First-principles data

When Ba2Cu3AuP8 in C2 is calculated with r2SCAN-L (remark: doubtful: it includes the strain energy of another functional's geometry), the ΔE_mix vs. Fddd BaAu2P4 and Fddd BaCu2P4 is 1.062 meV/atom.